Calculated properties

## CHCH₂OH on the (0001) surface of ruthenium
rev-vdW-DF2 results
closest C(ads)–Ru(surf) contact: 2.07 Å
closest H(ads)–Ru(surf) contact: 1.99 Å
closest O(ads)–Ru(surf) contact: 2.33 Å
r_max(C–H), adsorbate-internal bonds: 1.17 Å
carbon–carbon bond length in the adsorbate: 1.52 Å
d(C–O) in the adsorbate: 1.47 Å